Crystal, Symmetry, Theory, Density [g/cm^3], Mean NN distance [Å], Length of lattice vector a [Å], c lattice constant [Å], ⟨d⟩ from the Ce site to its 9 NNs [Å], observed
cerium disulfide (CeS2), P4/nmm, PBEsol, 5.614, 2.815, 4.005, 7.532, 2.866, a = 4.09 Å (tetragonal (pseudocubic)); CeS2 (cubic): density 4.9 g/cm³